Computed values

Crystal  Symmetry  System  Theory  Remark  Result
hexagonal Ni₂SnTe₂  P6₃/mmc  isolated sheet, 2-layer-thick film  LDA  -  D(E) averaged from about 0.2 eV below to about 0.2 eV above E_F 0.625 states/eV per atom
VCr  Fd-3m  (111) surface, 13.3 Å film  MS-B86bl  -  D(E) averaged from about 0.2 eV below to about 0.2 eV above E_F 0.888 states/eV per atom
orthorhombic BNi  Cmcm  (0 0 1) facet, film thickness 5.9 Å  r²SCAN  -  D(E) averaged from about 0.2 eV below to about 0.2 eV above E_F 0.315 states/eV per atom
monoclinic Ni₃Pd  C2/m  (0 1 0) facet, film thickness 6.4 Å  HSE  doubtful: the cells may be in different spin or electronic states, so their differences needn't come from the stated change  D(E) averaged from about 0.2 eV below to about 0.2 eV above E_F 0.160 states/eV per atom; spin polarization ratio near the Fermi energy 33.23 %; largest single-site spin moment (m_max) 1.204 μ_B
cubic IrRuScZr  F-43m  (1 1 0) facet, film thickness 4.5 Å  r²SCAN+SOC  -  D(E) averaged from about 0.2 eV below to about 0.2 eV above E_F 0.470 states/eV per atom
trigonal BaLaPd₂Sb₂  P-3m1  (11-20) facet, film thickness 9.1 Å  WC  doubtful  D(E) averaged from about 0.2 eV below to about 0.2 eV above E_F 0.610 states/eV per atom
trigonal CHf₂N₂V  P3m1  (11-20) facet, film thickness 7.9 Å  GGA-PBEsol  -  D(E) averaged from about 0.2 eV below to about 0.2 eV above E_F 0.403 states/eV per atom
tetragonal Pd₃TiZn₂  P4/mmm  (1 1 0) facet, film thickness 8.1 Å  r²SCAN+D3(BJ)-ATM  -  D(E) averaged from about 0.2 eV below to about 0.2 eV above E_F 0.548 states/eV per atom; spin polarization ratio near the Fermi energy 10.05 %; largest single-site spin moment (m_max) 1.033 μ_B
orthorhombic AlNi₄  Imma  (0 0 1) facet, film thickness 5.9 Å  optPBE-vdW  -  D(E) averaged from about 0.2 eV below to about 0.2 eV above E_F 1.213 states/eV per atom; spin polarization ratio near the Fermi energy -43.65 %; largest single-site spin moment (m_max) 0.314 μ_B
Zr3Ir2RhAl3  P-62m  (10-10) surface, 18.3 Å film  HSE  -  D(E) averaged from about 0.2 eV below to about 0.2 eV above E_F 0.502 states/eV per atom
V3Cr5  P4/mmm  (110) surface, 8.1 Å film  r²SCAN  -  D(E) averaged from about 0.2 eV below to about 0.2 eV above E_F 0.863 states/eV per atom
hexagonal FeGaIr  P-62m  (10-10) facet, film thickness 4.1 Å  r²SCAN  -  D(E) averaged from about 0.2 eV below to about 0.2 eV above E_F 0.637 states/eV per atom; spin polarization ratio near the Fermi energy -17.47 %; largest single-site spin moment (m_max) 3.290 μ_B
AuCu5  Cmmm  (100) surface, 11.0 Å film  r²SCAN+D3(BJ)+SOC  -  D(E) averaged from about 0.2 eV below to about 0.2 eV above E_F 0.294 states/eV per atom
hexagonal Ba₂Pt₃Zn₆  P-62m  (10-10) facet, film thickness 13.5 Å  r²SCAN+SOC  -  D(E) averaged from about 0.2 eV below to about 0.2 eV above E_F 0.410 states/eV per atom
BaMgPdAl  R3m  (11-20) surface, 8.9 Å film  GGA-PBEsol  -  D(E) averaged from about 0.2 eV below to about 0.2 eV above E_F 0.826 states/eV per atom
rhombohedral CuGa₂LaPt₄  R-3m  (11-20) facet, film thickness 10.6 Å  HSE  -  D(E) averaged from about 0.2 eV below to about 0.2 eV above E_F 0.329 states/eV per atom